At the DFT (r2SCAN) level, the Co_{Ni} defect (site 1 of 2) in Ni4BaO8 (R-3m) (6.25% Co-doped) shows a density of states within about 0.4 eV of the Fermi energy of 0.463 states/eV per atom, a spin polarization near the Fermi level of 87.43 %, a total spin magnetic moment of the cell of 7 Bohr magnetons and a maximum site-projected spin moment of 1.063 Bohr magnetons. According to DFT (LDA), the (010) surface of Co5CuAl6 (Cmmm) (18.2 Å film) (remark: doubtful: it includes the strain energy of another functional's geometry) has a surface energy σ of 2.36 J/m2. At the DFT (PBEsol) level, NiIrO4 (P2/c) (remark: doubtful) shows a wavenumber of the lowest-lying optical phonon at the Brillouin zone centre (negative if imaginary) of 169.2 cm-1. At the HSE03 level, rock-salt ZnO(110) surface (Fm-3m) (film thickness 7.6 Å) shows an ionization potential of 5.76 eV. Experimentally, ZnO (P63mc) has an ionisation energy of 7.82 eV (photothreshold). At the r2SCAN+SOC level, Li substituting for Pd (next to 3 Ca and 6 In) in CaPdIn (P31m) (1 in 9) shows a density of states within about 0.4 eV of the Fermi energy of 0.465 states/eV per atom. According to GW (G0W0 from r2SCAN), SiWO5 (C2/c) has a computed largest spacing between adjacent energy levels near the Fermi level of 4.139 eV and a computed energy separation between the highest filled and lowest empty states of 4.139 eV. At the DFT (r2SCAN) level, Cu3Nb2O8 (P-1) (remark: not the ground state) shows a B0 of 117 GPa. At the PET-OMat-S (machine-learned potential) level, AlHf4C2Te(11-20) surface (P-6m2) (film thickness 6.7 Å) shows a surface energy σ of 1.68 J/m2. According to HISS, the (010) surface of Ba3SiI2 (Fddd) (10.4 Å film) has a computed Eg of 0.87 eV. According to TM, half-Heusler GaLiSi (remark: doubtful: the gap is so narrow that the bands may be crossed or inverted) has a computed Eg of 0.10 eV. According to optPBE-vdW, Ti3PdNi3P4 (Pm) has a density of states within about 0.4 eV of the Fermi energy of 0.473 states/eV per atom. At the PBEsol+DMFT level, Al3PtCo2Zr3 (P-62m) shows a largest long-lived d-shell local moment in the paramagnetic state of 0.177 Bohr magnetons, a largest instantaneous d-shell magnetic moment of 1.455 Bohr magnetons and an effective mass enhancement of 1.179. According to HSEsol, U2N2Te(101) surface (I4/mmm) (film thickness 3.7 Å) has a net magnetic moment μ of 0.80 Bohr magnetons per atom. According to HISS, CuGeO3(010) surface (P21/c) (film thickness 13.5 Å) has a net magnetic moment μ of 0.20 Bohr magnetons per atom. According to DFT (r2SCAN), the Ni_{Au} defect in In3Au2PtSc3 (P31m) (site fraction 1/6) has a ΔE_sub of 0.93 eV. At the hybrid DFT (HSE06) level, the (100) surface of La2Mn2O3Se2 (I4/mmm) (6.0 Å film) (remark: not the ground state) shows a net magnetic moment μ of 1.04 Bohr magnetons per atom. According to WC, Pt5Co(10-10) surface (P-62m) (film thickness 8.2 Å) has a density of states within about 0.2 eV of the Fermi energy of 1.622 states/eV per atom, a spin polarization near the Fermi level of -17.08 % and a maximum site-projected spin moment of 2.082 Bohr magnetons. At the DFT (r2SCAN) level, NbTiCAs(11-20) surface (P-3m1) (film thickness 6.5 Å) shows a mean nearest-neighbour distance of 2.211 Å, a height difference between the highest and lowest nuclei in the film of 5.612 Å and a shortest nearest-neighbor distance of 2.047 Å. According to hybrid DFT (HSE06), CuPd6Fe2(100) surface (Fmmm) (film thickness 5.8 Å) has a vacuum work function of 4.65 eV. According to DFT (r2SCAN), Hf substituting for Ti in Ti8Co2PdSb4 (C2) (1 in 16) has a ΔE_sub of 0.09 eV. At the DFT (r2SCAN) level, Ge substituting for Si in TaNiSi (R-3m) (1 in 8) shows a ΔE_sub of 0.49 eV. At the hybrid DFT (HSE06) level, the Cu_{Al}⁰ defect (site 1 of 3) in Al4ZnCu3La2 (P-4m2) (supercell size: 30 atoms) shows a density of states within about 0.4 eV of the Fermi energy of 0.477 states/eV per atom. According to r2SCAN+rVV10, a neutral Te vacancy (site 6 of 8) in Be4CdZn3Te8 (P3m1) (48-atom cell, from the pure elements) has an E_f of 1.31 eV. At the AM05 level, the (110) surface of Sc5PdNi4 (P4/mmm) (6.7 Å film) shows a vacuum work function of 3.01 eV. At the optB88-vdW level, a thin film exposing the (001) face of BiAu (ca. 12 Å thick, outermost gold exchanged for silver) shows a vacuum work function of 4.56 eV. At the HSEsol level, a neutral Ni vacancy in Y5Ni2As (Fmmm) (32-atom cell) shows a density of states within about 0.4 eV of the Fermi energy of 0.661 states/eV per atom. According to DFT (PBEsol), GaCoRuMn(110) surface (F-43m) (film thickness 4.1 Å) has a net magnetic moment μ of 0.58 Bohr magnetons per atom. At the PET-MAD-S 1.6+D3(BJ) (machine-learned potential) level, a free-standing 2D crystal of YBr3 (R-3) (1 ML) shows an energy of cleavage of 0.18 J/m2. At the rVV10 level, a sheet of Te2SeO7 (Pmn21) (1 layer) shows an energy of cleavage of 0.78 J/m2. At the BEEF-vdW level, a neutral Ni vacancy (8-fold site) in VNi2Te3 (P21/m) (24-atom cell) shows a density of states within about 0.4 eV of the Fermi energy of 0.702 states/eV per atom. At the DFT (LDA) level, Al5Co4Fe(110) surface (P4/mmm) (film thickness 8.0 Å) (remark: doubtful: it includes the strain energy of another functional's geometry) shows a surface energy σ of 2.71 J/m2. At the DFT (PBEsol) level, ordered Hf0.4Zr0.6C (C2/m) (remark: without LO-TO splitting) shows a maximum zone-center phonon frequency (no LO-TO splitting) of 649 cm-1.